Calculated properties

When interstitial H in amorphous In-Hf-Zn oxide (In:Hf:Zn = 3:1:2) is calculated with HSE06 (remark: a learned potential made the glass; not checked against measurements; in r2SCAN it would probably ionise first at some sites), the standard deviation of the minimum single-jump activation energy across sites (H hopping among metals, charge -1) is 0.30 eV and the site-to-site spread (SD) of the lowest single-jump barrier, metal-site H to OH, q = -1 is 0.47 eV. When H at an interstitial site in amorphous In-Nb oxide (In:Nb = 5:1 at. ratio) is calculated with HSE06 (relaxed in HSE06) (remark: a learned potential made the glass; not checked against measurements; only 4 of 12 sites gave a value; in r2SCAN it would probably ionise first at some sites), the site-to-site spread (SD) of the lowest single-jump barrier, metal-site H to OH, q = -1 is 0.32 eV. We ran r2SCAN on an O vacancy that has trapped two H in amorphous Ga–Zn oxide of composition Ga:Zn = 1:5 (remark: a learned potential made the glass; not checked against measurements) and found that its standard deviation over sites of the lowest single-jump migration barrier (two metal–H to one metal–H plus OH, charge 0) is 0.49 eV and its site-to-site standard deviation of the minimum single-hop activation energy for 2 M–H → H2 (q = 0) is 0.31 eV. We ran DD-PBE0 on hydrogen interstitial defect in amorphous In-Ga-Zn oxide of metal composition In:Ga:Zn = 2:3:1 (remark: a learned potential made the glass; not checked against measurements; in r2SCAN it would probably ionise first at some sites) and found that its standard deviation of the minimum single-jump activation energy across sites (H hopping among metals, charge -1) is 0.32 eV. We ran DD-PBE0 on O at an interstitial site in amorphous In-Ga oxide (In:Ga = 1:1 at. ratio) (remark: a learned potential made the glass; not checked against measurements; it may sooner change its charge at most sites; a lower hop is often missed) and found that its standard deviation over sites of the lowest single-hop barrier (charge 0, the O-O bond passes to another pair of O) is 0.27 eV. We ran HSE06 (relaxed in HSE06) on H_O in a-InAlO (In:Al = 2:1) (remark: a learned potential made the glass; not checked against measurements) and found that its site-to-site spread (SD) of the lowest single-jump barrier, metal-site H to OH, q = +1 is 0.19 eV. We ran HSE06 on H at an interstitial site in amorphous Sn-Zn oxide (Sn:Zn = 2:1 at. ratio) (remark: a learned potential made the glass; not checked against measurements) and found that its σ of the lowest one-hop proton barrier to another O over sites, charge +1 is 0.16 eV. When an O vacancy that has trapped two H in amorphous Ga–Zn oxide of composition Ga:Zn = 5:1 is calculated with r2SCAN (remark: a learned potential made the glass; not checked against measurements), the site-to-site standard deviation of the minimum single-hop activation energy for 2 M–H → H2 (q = 0) is 0.22 eV.